Calculated properties

Within r²SCAN, half-Heusler NbIrGe (space group #216) is found to have a Pugh ratio (K/G) of 2.45, a longitudinal sound velocity vL of 5.36 km s⁻¹, a speed of sound (transverse waves) of 2.75 km s⁻¹, an average acoustic velocity of 3.09 km s⁻¹, a Debye temperature of 351 K and a minimum lattice thermal conductivity of 0.88 W/mK. Ca6Sn2NF (space group Fm-3m) was studied in r²SCAN, where its Pugh ratio (K/G) equals 1.18, its longitudinal sound velocity vL equals 5.44 km s⁻¹, its speed of sound (transverse waves) equals 3.44 km s⁻¹, its average acoustic velocity equals 3.78 km s⁻¹, its Debye temperature equals 394 K and its minimum lattice thermal conductivity equals 0.84 W/mK. Y₃PdCu₂Al₃ (space group #189) was studied in r²SCAN (remark: metallic, and in good metals electrons carry most of the heat), where its Pugh ratio (K/G) equals 3.10, its longitudinal sound velocity vL equals 4.84 km s⁻¹, its speed of sound (transverse waves) equals 2.30 km s⁻¹, its average acoustic velocity equals 2.58 km s⁻¹, its Debye temperature equals 286 K and its minimum lattice thermal conductivity equals 0.73 W/mK. HfTi₃Sn₂C₂ (space group #156) was studied in r²SCAN (remark: metallic, and in good metals electrons carry most of the heat), where its Pugh ratio (K/G) equals 1.49, its longitudinal sound velocity vL equals 5.92 km s⁻¹, its speed of sound (transverse waves) equals 3.52 km s⁻¹, its average acoustic velocity equals 3.90 km s⁻¹, its Debye temperature equals 466 K and its minimum lattice thermal conductivity equals 1.2 W/mK. Within r²SCAN, V₄Cr₂Al₃C₃ (space group #15) (remark: metallic, and in good metals electrons carry most of the heat) is found to have a Pugh ratio (K/G) of 1.19, a longitudinal sound velocity vL of 8.33 km s⁻¹, a speed of sound (transverse waves) of 5.24 km s⁻¹, an average acoustic velocity of 5.77 km s⁻¹, a Debye temperature of 758 K and a minimum lattice thermal conductivity of 2.0 W/mK. antiperovskite Gd₃AlC was studied in r²SCAN (remark: metallic, and in good metals electrons carry most of the heat), where its Pugh ratio (K/G) equals 1.29, its longitudinal sound velocity vL equals 4.66 km s⁻¹, its speed of sound (transverse waves) equals 2.88 km s⁻¹, its average acoustic velocity equals 3.17 km s⁻¹, its Debye temperature equals 327 K and its minimum lattice thermal conductivity equals 0.69 W/mK. Zr₆CO (space group #163) was studied in r²SCAN (remark: metallic, and in good metals electrons carry most of the heat), where its Pugh ratio (K/G) equals 2.30, its longitudinal sound velocity vL equals 5.71 km s⁻¹, its speed of sound (transverse waves) equals 2.99 km s⁻¹, its average acoustic velocity equals 3.35 km s⁻¹, its Debye temperature equals 376 K and its minimum lattice thermal conductivity equals 0.93 W/mK. La₂RhPd₃Si₄ (space group #115) was studied in r²SCAN (remark: metallic, and in good metals electrons carry most of the heat), where its Pugh ratio (K/G) equals 2.88, its longitudinal sound velocity vL equals 5.07 km s⁻¹, its speed of sound (transverse waves) equals 2.47 km s⁻¹, its average acoustic velocity equals 2.78 km s⁻¹, its Debye temperature equals 315 K and its minimum lattice thermal conductivity equals 0.81 W/mK.